Task: estimate the PBEsol+D3(BJ) result for a neutral Mg vacancy (next to 1 S and 3 Te) in Mg2Zn2S3Te [P3m1] (32-atom cell, from the pure elements).
Answer: ΔE_f 1.94 eV

Task: estimate the DFT (PBEsol) result for a neutral Si vacancy in InNb4SiC2 [No. 187] (32-atom supercell, referenced to the pure elements).
Answer: ΔE_f 2.16 eV

Task: estimate the hybrid DFT (HSE06) result for a neutral O vacancy (site 4 of 5) in Engel's salt (KMgH9C2O10) (46-atom supercell, referenced to the pure elements) (remark: doubtful: it includes the strain energy of another functional's geometry).
Answer: ΔE_f 4.64 eV

Q: What does PET-OMAD-S (machine-learned potential) give for a neutral Se-on-Te antisite defect in CuTe2Se2 [No. 2] (30-atom supercell, referenced to the pure elements)?
A: The ΔE_f is 0.09 eV.

Task: estimate the MACE-MPA-0 (machine-learned potential) result for a neutral Hf vacancy in MnCr3Hf2 [No. 166] (24-atom supercell, referenced to the pure elements).
Answer: ΔE_f 4.16 eV

Task: estimate the r²SCAN+rVV10 result for a neutral Co-on-Ru antisite defect (site 1 of 4) in Al8CoRu7 [No. 65] (32-atom supercell, referenced to the pure elements).
Answer: ΔE_f 0.33 eV

Q: What does DFT (r2SCAN) give for a neutral Cd-on-Te antisite in Cd7Se5Te2 [I-4m2] (28-atom cell, from the pure elements)?
A: The ΔE_f is 3.29 eV.

Q: What does hybrid DFT (HSE06) give for a neutral Nb vacancy (4-fold site) in Nb5S2 [I4/mmm] (35-atom cell, Nb-rich) (remark: doubtful: it includes the strain energy of another functional's geometry)?
A: The ΔE_f is 1.50 eV.

Q: What does DFT (PBEsol) give for a neutral Se vacancy in Ga2SSe2 [No. 109] (30-atom supercell, referenced to the pure elements)?
A: The ΔE_f is 1.85 eV.

Q: What does DFT (PBEsol) give for a neutral P vacancy (site 4 of 5) in GaIn5P5Sb [No. 25] (24-atom supercell, referenced to the pure elements)?
A: The ΔE_f is 2.48 eV.

Task: estimate the hybrid DFT (HSE06) result for a neutral Ta vacancy (site 1 of 3) in a sheet of WTa3Se8 (36-atom supercell, referenced to the pure elements) (remark: doubtful: it includes the strain energy of another functional's geometry).
Answer: ΔE_f 5.68 eV

Q: What does DFT (PBEsol) give for neutral H in an interstitial position in Hf6CN [No. 163] (32-atom supercell, referenced to the pure elements)?
A: The ΔE_f is -0.83 eV.

Task: estimate the DFT (PBEsol) result for neutral C in an interstitial position in AgYMg2 [No. 216] (32-atom supercell, referenced to the pure elements).
Answer: ΔE_f 1.22 eV

Task: estimate the DFT (PBEsol) result for a neutral Ag-on-Rh antisite defect in AgRh3Ba8 [No. 166] (24-atom supercell, referenced to the pure elements).
Answer: ΔE_f -0.01 eV

Q: What does MS0 give for a neutral Lu vacancy in Sr2LuNbO6 [P21/c] (40-atom cell, from the pure elements) (remark: doubtful: it includes the strain energy of another functional's geometry)?
A: The ΔE_f is 12.82 eV.

Task: estimate the PET-OMAD-S (machine-learned potential) result for a neutral Mg-on-Au antisite defect in GaAu2MgBa [No. 119] (25-atom supercell, referenced to the pure elements).
Answer: ΔE_f 1.28 eV

Task: estimate the DFT (LDA) result for a neutral Mo vacancy (next to 2 S and 4 Se) in VMo3S6Se2 [No. 8] (24-atom supercell, referenced to the pure elements) (remark: doubtful: it includes the strain energy of another functional's geometry).
Answer: ΔE_f 5.53 eV

Q: What does MACE-MPA-0 (machine-learned potential) give for neutral N in an interstitial position in IrRu4 [No. 166] (35-atom cell, Ru-rich growth conditions)?
A: The ΔE_f is 0.88 eV.

Task: estimate the DFT (LDA) result for a neutral In vacancy (13-fold site) in In6Pd5 [No. 12] (33-atom cell, Pd-rich growth conditions) (remark: doubtful: it includes the strain energy of another functional's geometry).
Answer: ΔE_f 0.90 eV

Q: What does r²SCAN+rVV10 give for a neutral H interstitial in Sc3Ru3Ge2Si [P-62m] (27-atom cell, from the pure elements)?
A: The ΔE_f is 0.13 eV.

Q: What does DFT (PBEsol) give for a neutral Cu vacancy in CuNa2CsS2 [No. 107] (30-atom supercell, referenced to the pure elements)?
A: The ΔE_f is 1.17 eV.

Q: What does hybrid DFT (HSE06) give for a neutral Au-on-Ga antisite defect (8-fold site) in Ga3Au4La [No. 123] (32-atom supercell, referenced to the pure elements) (remark: doubtful: it includes the strain energy of another functional's geometry)?
A: The ΔE_f is 0.93 eV.

Q: What does optB88-vdW give for a neutral Sn-on-Pd antisite defect (next to 3 Sn and 6 Y) in SnPdY [No. 157] (27-atom supercell, referenced to the pure elements) (remark: doubtful: it includes the strain energy of another functional's geometry)?
A: The ΔE_f is 1.76 eV.

Task: estimate the DFT (r2SCAN) result for a neutral N vacancy (site 3 of 3) in Ga6N3P2As [Pm] (24-atom cell, from the pure elements).
Answer: ΔE_f 2.23 eV

Q: What does DFT (r2SCAN) give for a neutral As-on-Cu antisite defect (5-fold site) in Cu3AgBa2As4 [No. 115] (30-atom supercell, referenced to the pure elements)?
A: The ΔE_f is 0.90 eV.

Task: estimate the hybrid DFT (HSE06) result for a neutral native Sn interstitial in SnGe7Si4 [No. 6] (24-atom supercell, referenced to the pure elements) (remark: doubtful: it includes the strain energy of another functional's geometry).
Answer: ΔE_f 4.21 eV

Q: What does r²SCAN+SOC give for a neutral Pt vacancy (12-fold site) in Pt5ScP [No. 123] (28-atom supercell, referenced to the pure elements) (remark: doubtful: it includes the strain energy of another functional's geometry)?
A: The ΔE_f is 1.56 eV.

Task: estimate the r²SCAN+D3(BJ)+SOC result for a neutral Se vacancy in AgBiOSe [P4/nmm] (32-atom cell, from the pure elements).
Answer: ΔE_f 1.98 eV

Task: estimate the PET-OMat-S (machine-learned potential) result for a neutral Te vacancy (site 2 of 2) in La8Ge3AsTe4 [No. 166] (32-atom supercell, referenced to the pure elements).
Answer: ΔE_f 3.71 eV

Task: estimate the rVV10 result for a neutral As-on-S antisite defect (site 1 of 2) in AgSAsO [No. 4] (32-atom supercell, referenced to the pure elements) (remark: doubtful: it includes the strain energy of another functional's geometry).
Answer: ΔE_f 1.43 eV

Q: What does DFT (PBEsol) give for a neutral Ca vacancy in TaBiCa2O6 [No. 148] (30-atom supercell, referenced to the pure elements)?
A: The ΔE_f is 6.93 eV.

Task: estimate the r²SCAN+SOC result for a neutral Ga vacancy (site 3 of 4) in Ga10NiLa2 [No. 139] (26-atom supercell, referenced to the pure elements) (remark: doubtful: it includes the strain energy of another functional's geometry).
Answer: ΔE_f 0.85 eV